Within transition-state theory with Eckart tunneling on ωB97M-V//ωB97X-D3(BJ), the gas-phase silylation Rh(C2H4)2Cp + SiH4 → Rh(C2H4)2(SiH3) + CpH (remark: not checked against measurements; a lower saddle may exist) is found to have a log10 of the bimolecular rate constant in cm³/(molecule·s) at 100 °C (high-pressure limit) of -33.5, a log10 of the bimolecular rate constant in cm³/(molecule·s) at 200 °C (high-pressure limit) of -29.2, a log10 of the bimolecular rate constant in cm³/(molecule·s) at 300 °C (high-pressure limit) of -26.4 and a log10 of the bimolecular rate constant in cm³/(molecule·s) at 400 °C (high-pressure limit) of -24.4.
Within r2SCAN+rVV10, the etch step F2(g) → F (on a further Si) + F (on the site's neighbour Si), with the surface's As-Si and Si-Si parted (the first reaction of F2 near the Si-Si back bond of (*Si)2(*SiF)SiF; doped with As; As in place of a subsurface Si, two bonds from the site) on fluorine-passivated Si(100)-2×1 surface with one fluorine atom on each dimer atom (simulation box with 1.18 nm² in-plane area) (remark: a state is metallic, and so sensitive to the k-mesh; for very heavy doping, and the dopant's effect is uncertain by about 0.1 eV) is found to have a zero-point energy difference, product minus isolated reactants of 0.06 eV.
an isolated pair of neutral Ti and Xe atoms (lowest electronic state found, positive if the Xe end is positive) was studied in scalar-relativistic r2SCAN, where its dipole moment with the atoms 0.25 Å apart equals 1.07 D, its dipole moment with the atoms 0.3 Å apart equals 1.97 D, its dipole moment with the atoms 0.35 Å apart equals 0.92 D, its dipole moment with the atoms 0.4 Å apart equals -1.82 D, its dipole moment with the atoms 0.45 Å apart equals -1.87 D and its dipole moment with the atoms 0.5 Å apart equals -1.46 D.
rocksalt-structured Ga₀.₇₅Sc₀.₂₅N with substitutional Gd at a cation fraction of 2.08% (σ = 0, single SQS configuration, Ga₃₅Sc₁₂GdN₄₈) was studied in r2SCAN+rVV10, where its effective coordination of N atoms equals 5.9 and its mean bond length at N sites equals 2.146 Å.
Within DFT-LDA, wurtzite GaN with La on 4.17% of the cation sites (stress-free, one quasi-random Ga46La2N48 cell) (remark: not checked against measurements) is found to have an a-axis lattice parameter of 3.185 Å and a c-axis lattice parameter of 5.182 Å.
the gas-phase reaction Al(CH3CH(CH3)O)(CH3)2 + cyclo[NHSiH2NHSiH2] → Al(NHSiH2NHSiH2CH3)(CH3CH(CH3)O)(CH3) (second reactant: a molecular model of a silazane ring of two Si; surface modeled: silicon nitride) was studied in ωB97X-D3(BJ) (remark: a structure keeps a stray imaginary mode), where its activation entropy ΔS‡ at 298 K and 1 bar for the singlet pathway from isolated reactants equals -215.4 J/(mol K) and its ZPVE term in the enthalpy barrier for the singlet channel with respect to infinitely separated reactants equals 11.0 kJ/mol.
The reaction GaCl* + F* + HCl(g) → GaCl2* + HF(g) at the added Ga atom (originally bonded to 6 F) on GaF₃(011̄2) with a single extra GaF₃ formula unit (periodic surface cell, 2.01 nm² in area) was studied in ωB97M-V//r2SCAN+rVV10 (remark: not checked against measurements), where its reaction energy ΔE for taking up the ligand equals -0.16 eV.
wurtzite GaN with In on 33.3% of the cation sites ((0001) film at +3% biaxial strain, one quasi-random Ga32In16N48 cell, single domain) was studied in r2SCAN meta-GGA (remark: not checked against measurements), where its elastic stiffness C11 equals 258 GPa, its elastic stiffness C12 equals 86 GPa, its elastic stiffness C13 equals 86 GPa, its elastic stiffness C33 equals 269 GPa and its elastic stiffness C44 equals 82 GPa.